DFT results

[r2SCAN+rVV10] amorphous As2Se3 network, reaction As-Se + H2 → As-H + H-Se of one molecule with one As-Se bond, As–Se site (2.52 Å, chosen for a low product energy), reactant complex: attacked As bonded to 3 Se, leaving Se to 2 As, angle 87° relative to the bond (remark: a learned potential made the glass): Bader charge of the attacked As = 0.54 e, Bader charge of the leaving Se = -0.42 e, Bader charge of the molecule's attacking H = -0.04 e, Bader charge of the transferred H = 0.01 e